Calculations on tetragonal Hf2SnAs3 (space group P-4m2) with DFT (PBEsol) (remark: without LO-TO splitting) yield a highest optical phonon frequency at Γ of 230 cm-1.
Calculations on TaAgCu2 (space group Fm-3m) with DFT (PBEsol) yield a resistivity ρ at 300 K of 28.5 uOhm cm.
Calculations on rhombohedral Ag2ZnIn (space group R3m) with PET-MAD-S 1.6 (machine-learned potential) yield a formation energy from the elements of 0.03 eV atom⁻¹.
With r2SCAN+SOC, we obtain for rhombohedral LuScCS (space group R3m) a V/N of 16.3 Å^3/atom.
Calculations on Mg6Ga2N (space group Fm-3m) with DFT-LDA yield a V/N of 16.9 Å^3/atom.
With HISS, we obtain for Mg2ZnCo2O5 (space group Imm2) a computed bandgap of 3.58 eV.
With DFT (r2SCAN), we obtain for monoclinic GaIn3As2PSb (space group Cm) a V/N of 27.8 Å^3/atom.
With DFT (r2SCAN), we obtain for orthorhombic Zn7S3Te4 (space group Imm2) a lowest optical phonon frequency at Γ (imaginary shown as negative) of 38.10 cm-1.